First-principles data

| crystal | space group | case | theory | electron work function [eV] | experimental value |
|---|---|---|---|---|---|
| α-thorium dicarbide(1 1 1) slab | C2/c | - | r²SCAN+rVV10 | 3.1 | ThC2 (C2/c): work function = 3.5 eV (thermionic emission) |
| Ga4 W1(1 1 0) slab | Im-3m | - | r2SCAN meta-GGA | 4.6 | - |
| Ge2 Rh2 Sr1(1 0 3) slab | I4/mmm | - | r2SCAN meta-GGA | 3.8 | - |
| Ag4 Sc1(3 1 0) slab | I4/m | - | r²SCAN+rVV10 | 4.1 | - |
| La3 N6 Ta2(1 0 3) slab | I4/mmm | - | r2SCAN meta-GGA | 2.9 | - |
| hexagonal PtPb(11-20) slab | - | - | DFT (PBE) | 4.2 | - |
| barium monosilicide (BaSi) | Cmcm | (0 1 0)-oriented surface | DFT (PBE) | 1.6 | - |
| SrMo2N3 | P-6m2 | (0001) surface | r²SCAN+rVV10 | 3.1 | - |
| Os1 Ta2(1 1 0) slab | I4/mmm | - | r2SCAN meta-GGA | 4.6 | - |
| CsPd2Pb | P4/nmm | (001) surface | r²SCAN+rVV10 | 2.3 | - |
| cubic perovskite CaNiH3(2 1 1) slab | - | no spin | r²SCAN+rVV10 | 3.1 | - |
| Ge1 Na2 Pd3(10-11) slab | R-3m | - | r²SCAN+rVV10 | 3.0 | - |
| Ca1 H1 Pd1(0 4 1) slab | Cmcm | - | r2SCAN meta-GGA | 3.3 | - |
| Zr2Pb | I4/mmm | (001) surface | r2SCAN meta-GGA | 3.6 | - |
| Ca1 Ge2 Pt2(1 0 0) slab | P4/nmm | - | r²SCAN+rVV10 | 4.1 | - |
| La4 N1 Ni1(0 1 0) slab | Cmcm | no spin | r2SCAN meta-GGA | 2.2 | - |
| Heusler Ru2TiSn(1 0 0) slab | Fm-3m | - | r²SCAN+rVV10 | 3.6 | - |
| Ni1 V1(1 1 0) slab | P4/mmm | no spin | DFT (PBE) | 4.3 | - |
| Ag1 Ca2 Si1(1 0 0) slab | C2/m | - | r2SCAN meta-GGA | 2.6 | - |
| ScNi | Pm-3m | (110) surface, no spin | r2SCAN meta-GGA | 3.6 | - |
| Ru1 Si1 Th1(0 0 1) slab | P4/nmm | - | DFT (PBE) | 2.3 | - |
| ThPS | P4/nmm | (001) surface | r2SCAN meta-GGA | 3.8 | - |
| Bi1 Lu1 Rh1(1 1 0) slab | F-43m | - | r²SCAN+rVV10 | 4.0 | - |
| YNi4In | F-43m | (100) surface, no spin | r²SCAN+rVV10 | 3.2 | - |
| LaNi | Pm-3m | (211) surface, no spin | r2SCAN meta-GGA | 2.7 | - |
| B2 OsAl(2 1 1) slab | - | - | r2SCAN meta-GGA | 5.0 | - |
| A15 Mo3Al(1 0 0) slab | Pm-3n | - | r2SCAN meta-GGA | 4.3 | - |
| Al1 Ru2 Y2(1 1 1) slab | Cmmm | - | r2SCAN meta-GGA | 4.2 | - |
| Ge2 Pd1 Te4(0001) slab | R-3m | - | r2SCAN meta-GGA | 4.8 | - |
| Ir1 Pt2 Ti1(1 1 2) slab | P4/nmm | - | r2SCAN meta-GGA | 5.1 | - |
| Ag1 Sn2 Y1(1 1 1) slab | P4/mmm | - | r2SCAN meta-GGA | 4.0 | - |
| Pd2 Zr1(1 1 0) slab | I4/mmm | - | r2SCAN meta-GGA | 4.1 | - |